Within r²SCAN, TaTeSe3 (Ama2, #40) is found to have a D(E) averaged from about 0.4 eV below to about 0.4 eV above EF of 0.295 states/eV per atom. VRuNiPt (Pmmm, #47) was studied in GGA-PBEsol, where its D(E) averaged from about 0.4 eV below to about 0.4 eV above EF equals 0.968 states/eV per atom.